{"compound": "V_O near the SiO2/Si3N4 interface", "system": "4.1 Å from interface 2 in a-SiO2, coordinated by 2 Si", "method": "r²SCAN", "remark": "one site in one model; not converged with the cell's size; the same calculation in HSE06 missed its lab check", "thermodynamic transition level ε(+2/+1) relative to the valence band maximum of amorphous Si3N4 [eV]": 0.69, "thermodynamic transition level ε(+1/-1) relative to the valence band maximum of amorphous Si3N4 [eV]": 1.27}
{"compound": "nitrogen vacancy (V_N) close to the interface between amorphous Al2O3 and amorphous Si3N4", "system": "interface 2, depth 0.2 Å into a-Si3N4, CN(Al) = 2, CN(Si) = 2", "method": "HISS", "remark": "one site in one model; the defect moves or rebonds away from this site; includes a wider rearrangement of the stack; not converged with the cell's size; the same calculation in HSE06 missed its lab check", "thermodynamic transition level ε(+3/0) relative to the valence band maximum of amorphous Si3N4 [eV]": 2.34}